DFT results

zinc blende TaN / SevenNet-l3i5 (machine-learned potential) (remark: without LO-TO splitting) / top optical phonon: 217 cm⁻¹
C15 Laves phase TaV2, uniaxial strain ∥ [001]: +1% / r2SCAN (remark: without LO-TO splitting) / top optical phonon: 356 cm⁻¹